Computed values

chalcopyrite AgGaS2 (I-42d) | r2SCAN meta-GGA | lowest optical phonon at the zone centre (negative if imaginary) 34.44 cm⁻¹
ZnSiN2 (P3m1) | DFT (PBEsol) | elastic constant C13 93.10 GPa | elastic constant C33 402.1 GPa | elastic constant C44 73.48 GPa | Poisson's ratio (Hill average) 0.282 | longitudinal speed of sound in a polycrystal 8.036 km/s | transverse speed of sound in a polycrystal 4.426 km/s
hexagonal GeSb4Te7 (P-3m1), +2.4% biaxial strain in the (0001) plane, other dimensions held | rev-vdW-DF2 | energy relative to the unstrained cell 10.43 meV/atom | mean in-plane stress, positive in tension 2.096 GPa
Ga2AlAs3 (P63mc) | PET-MAD-S 1.6 (machine-learned potential) | energy of formation -0.49 eV/atom
GeSb2SeTe3, ultrathin sheet, uniaxial strain of -1% parallel to the shortest primitive vector | HSE06 hybrid DFT | calculated smallest direct gap 0.724 eV
Pb2SeTe (C2/m), P2/m order with 50% unlike pairs | DFT (PBE) | energy relative to the R-3m order -0.001 meV/atom
LiBF4 (Cmcm) | r2SCAN meta-GGA | mean electron mass 0.70 m_e
SrZn2As2 (P-3m1) | SCAN (remark: doubtful: it includes the strain energy of another functional's geometry) | energy of formation -0.75 eV/atom
CuAsBr4 (C2/m) | PBE+D3(BJ) | volume 26.0 Å³/atom
BaSrF4 (P4/nmm) | DFT (PBEsol) (remark: doubtful) | hole mass (harmonic mean over directions) 3.438 m_e
BaSnZr2O6 (P4/mmm) | r2SCAN meta-GGA (remark: doubtful: it includes the strain energy of another functional's geometry) | energy of formation -3.07 eV/atom
SnZrO3 (Pm-3m) | r2SCAN meta-GGA | volume 14.3 Å³/atom
delta1-MoN | r2SCAN meta-GGA (remark: without LO-TO splitting) | top optical phonon 496 cm-1
trigonal MnBi2Se4 | vdW-DF2 | volume 29.6 Å³/atom
Ga2Al2AsSb3 (R3m) | DFT (PBEsol) | elastic constant C33 112.2 GPa | elastic constant C44 28.13 GPa | Poisson's ratio (Hill average) 0.260 | Vickers hardness (empirical estimate) 4.861 GPa | longitudinal speed of sound in a polycrystal 4.536 km/s | transverse speed of sound in a polycrystal 2.582 km/s
Ti3VO8 (Cmmm), (100) biaxial strain, ε = +2.4% | DFT (PBEsol) | net moment 0.08 μB/atom